La2Pd9In (space group Cmmm, orthorhombic) by r2SCAN => modulus of the indium nuclear quadrupole coupling e²Qq/h 300 MHz, highest ν_NQR(In) 46.7 MHz
CsCaBiO3 (space group P2_1/m, monoclinic) by r²SCAN+rVV10 => modulus of the calcium nuclear quadrupole coupling e²Qq/h 2.99 MHz, highest ν_NQR(Ca) 0.607 MHz, Vzz(Bi) -60.5 ×10²¹ V/m², asymmetry parameter of the electric field gradient at Bi 0.41, modulus of the bismuth nuclear quadrupole coupling e²Qq/h 617 MHz, highest ν_NQR(Bi) 101 MHz
La6Ge2BiSe3 (space group C2/m) by r²SCAN+rVV10 => modulus of the bismuth nuclear quadrupole coupling e²Qq/h 53.3 MHz, highest ν_NQR(Bi) 8.36 MHz
Cu(CO)(HSO4) (space group P2_1/c, monoclinic) by r²SCAN+rVV10 => modulus of the sulfur nuclear quadrupole coupling e²Qq/h 6.33 MHz, highest ν_NQR(S) 3.25 MHz